DFT results

OH-terminated α-cristobalite SiO2(101) with 4.9 single Si-OH groups per nm², band of the bend of SiH bonded to two N and O (the higher in wavenumber of 2 such; one mode per cell) at the reacting site after the step Hf-O-H* + SiH(NMe2)3 → Hf-O-SiH(NMe2)2* + HNMe2 (earlier: HfCl4 binds at O-H and loses Cl as HCl, then H2O replaces the grafted group's Cl with OH, releasing HCl (three times)), lateral cell size 1.6 nm² | r2SCAN+rVV10 (remark: such values missed their lab check in r2SCAN+rVV10; the product may have lower forms) | harmonic wavenumber 874 cm⁻¹